Simulation summary

Formula & Case & Functional & Remark & Transition level above valence band of amorphous In2O3 (+2/+1) [eV] \\
\hline
missing In atom with H added, near the boundary of amorphous HfO₂ on amorphous In₂O₃ & 0.8 Å into the amorphous In2O3 from interface 1 & TASK & one site in one model; a metastable level in HSE06; the glass itself may hold the carrier; involves a charge at which the stack's own anions bond to each other; the same calculation in HSE06 missed its lab check & 0.63 \\